Q: What does LDA give for Hg_Al (site 2 of 6) in tetragonal CoNi3Cu2Al6 (space group P4mm) (8.33% Hg)?
A: The density of states within about 0.4 eV of the Fermi level is 0.377 states/eV per atom, the spin polarisation near the Fermi level is 0.51 %, the net spin moment of the cell is 0.178 μB and the largest spin moment on one atom is 0.086 μB.

Q: What does GGA-PBEsol give for YPd3Au4 (space group I4/mmm)?
A: The elastic constant C33 is 196.5 GPa, the elastic constant C44 is 56.45 GPa, the Poisson's ratio (Hill average) is 0.399, the longitudinal speed of sound in a polycrystal is 3.714 km/s, the transverse speed of sound in a polycrystal is 1.521 km/s and the elastic Debye temperature is 199.8 K.

Q: What does HSE06 give for a neutral Hf-on-Zr antisite (site 2 of 3) in HfZr3WC5 (space group R3m) (30-atom cell, from the pure elements) (remark: doubtful: it includes the strain energy of another functional's geometry)?
A: The defect formation energy is -0.2 eV.

Q: What does GGA-PBEsol give for monoclinic In5Sn6 (space group C2/m) (remark: without LO-TO splitting)?
A: The top optical phonon is 136 cm-1.